DFT results

A Li_{i}-C_{O} pair in quartz (silicon dioxide) [P3_221] (charge 0, spin 1/2, about C1 symmetry, nucleus: Si with 3 O at 1.61 to 1.62 Å and 1 C at 1.83 Å, 1.83 Å from the atom with the most spin) was studied in PBEsol on HSE06 geometries (remark: the isotropic part lacks core polarization), where its ²⁹Si isotropic hyperfine coupling constant equals 39.8 MHz and its axial component b of the ²⁹Si hyperfine tensor (A∥ = a + 2b) equals -1.19 MHz.